DFT results

At the r2SCAN and r2SCAN+rVV10 level, cubic MgHg₃S₄ (space group P4̄3m, cubic) shows a max. EO coefficient rij of 12.7 pm/V, a max. electro-optic FOM (n³r) of 245 pm/V, a largest electro-optic n³r normalised to the permittivity along the field of 14.7 pm/V and a RI of 2.679.
At the r2SCAN + SOC level, electrons in the conduction band of trigonal potassium nickel(IV) periodate (space group P312, trigonal) (remark: The electrons are so heavy that they may hop rather than move in bands, which the calculation assumes) shows a S (600 K, doping 1e+18 cm⁻³) of -812 uV/K, a S (600 K, doping 1e+19 cm⁻³) of -614 uV/K, a S (600 K, doping 1e+20 cm⁻³) of -415 uV/K and a S (600 K, doping 1e+21 cm⁻³) of -216 uV/K.
At the r2SCAN+U level, Ca2Mn(PO4)2·2H2O (space group P-1) shows a mean on-site interatomic force constant (IFC) for Ca of 124 N/m, a mean on-site interatomic force constant (IFC) for Mn of 137 N/m, a mean on-site interatomic force constant (IFC) for H of 233 N/m, a mean on-site interatomic force constant (IFC) for P of 1007 N/m and a mean on-site interatomic force constant (IFC) for O of 363 N/m.
At the r²SCAN level, IrAuSn2 (space group P-3m1) shows a resistivity at 300 K with current parallel to a of 10 μΩ·cm and a resistivity parallel to c at 300 K of 32 μΩ·cm.
At the r2SCAN+U level, triclinic BiCoO(AsO₄) (space group P1̄, triclinic) (remark: without LO-TO splitting) shows a highest Γ-point phonon frequency of 832 cm-1.
According to r2SCAN + SOC, electrons in Ga4As3P (space group P-43m) has a peak τ-scaled power factor σS²/τ at 300 K of 17 ×10¹⁰ W/(m K² s), a peak τ-scaled power factor σS²/τ at 600 K of 59 ×10¹⁰ W/(m K² s) and a peak τ-scaled power factor σS²/τ at 900 K of 120 ×10¹⁰ W/(m K² s).
According to r2SCAN + SOC, electrons in the conduction band of rhombohedral GST124 (space group R3m, rhombohedral) (remark: The undoped crystal's own electrons and holes change the coefficient by 10 μV/K or more up to 10¹⁹ per cm³ at 300 K, up to 10²⁰ at 600 K and up to 10²⁰ at 900 K, and the second set's often at heavier doping and lower temperature too. Those values, of which some even have their sign reversed, hang on the overlap, and on giving electrons and holes the same relaxation time. r2SCAN can close a real gap. HSE06 gives these bands no gap) has a peak τ-scaled power factor σS²/τ at 300 K of 19 ×10¹⁰ W/(m K² s), a peak τ-scaled power factor σS²/τ at 600 K of 48 ×10¹⁰ W/(m K² s) and a peak τ-scaled power factor σS²/τ at 900 K of 72 ×10¹⁰ W/(m K² s).
At the r2SCAN + SOC level, monoclinic Ge₂Se₃S (space group Cm, monoclinic) shows an intrinsic electrical conductivity in the most conductive direction divided by the relaxation time at 900 K of 0.0018 ×10¹⁸ per Ω m s, a second-largest eigenvalue of the σ/τ tensor at zero doping and 900 K of 0.0015 ×10¹⁸ per Ω m s and a σ3/τ (undoped, 900 K) of 0.0015 ×10¹⁸ per Ω m s.
According to r²SCAN, tetragonal Y₂CdGe₂ (space group P4/mbm, tetragonal) has a (s11 + s12) at T = 0 K of 7.99 1/TPa, a compliance coefficient S13 (0 K) of -3.36 1/TPa and a compliance coefficient S33 (0 K) of 10.2 1/TPa.
According to r²SCAN, monoclinic YAgSeS (space group P2₁, monoclinic) (remark: signs depend on the cell's orientation) has a piezoelectric strain constant d14 of 8.3 pC/N, a piezoelectric strain constant d16 of -0.5 pC/N, a piezoelectric strain constant d21 of -1.2 pC/N, a piezoelectric strain constant d22 of -1.3 pC/N, a piezoelectric strain constant d23 of 3.0 pC/N and a piezoelectric strain constant d25 of -2.3 pC/N.
Experiment gives SbO2 (cervantite, Pna21) a refractive index of 2 (at 589 nm). At the HSE06 level, orthorhombic antimony tetroxide (space group Pnna, orthorhombic) shows an optical dielectric constant of 4.56, a RI of 2.14, an optical birefringence of 0.114, a sub-bandgap reflectance of 0.131 and an αe of 5.12 Å³ per formula unit.
According to r²SCAN, Y3IrO6 (space group R-3) has an Y RMS displacement per axis at 298 K of 0.070 Å, an Ir RMS displacement per axis at 298 K of 0.057 Å and an O RMS displacement per axis at 298 K of 0.082 Å.